Calculated properties

Crystal; Symmetry; Case; Theory; Result
Al5As3S3; Pmm2; -; AFQMC on cohesion (against r2SCAN); AFQMC correction to the cohesive energy 0.07 eV/atom
TaZrP; Pnma; -; the RPA on formation and cohesion (on r2SCAN's orbitals); RPA atomization energy per atom 6.88 eV/atom
GdLaO2; I41/amd; -; DFT-r2SCAN; ΔHf -2.98 eV/atom
L12 TaIr3; Pm-3m; -; DFT-r2SCAN; ΔHf -0.76 eV/atom
InP3O9; Cc; -; r2SCAN+rVV10; net spin moment 0.00 μB/atom
LaLi4P2; R-3m; (10-17) surface; DFT-r2SCAN; vacuum work function 3.20 eV
BaPbMnS4; Fdd2; -; r2SCAN+rVV10; theoretical bandgap 1.07 eV
AlInN2; Pna21; (320) surface; DFT-r2SCAN; surface energy per unit area 1.93 J/m²